Computed values

- bare Ru(0001), reaction AlMe3 → AlMe2* + Me* (AlMe3 = trimethylaluminium) at a full inhibitor layer of aniline (bound by aniline → C6H6N* + ½ H2; 1.9 per nm²), 1.57 nm² cell: r2SCAN+rVV10 (remark: not checked against measurements) reaction energy to the adsorbed products, relative to the separated reactants -1.68 eV